First-principles data

We ran GGA-PBE on magnesium zinc oxide (MgZn3O4) in P3m1 (+1.5% biaxial strain parallel to (0001)) and found that its hole mass (harmonic mean over directions) is 0.804 m_e, its energy relative to the unstrained cell is 3.470 meV/atom and its mean in-plane stress, positive in tension is 2.965 GPa.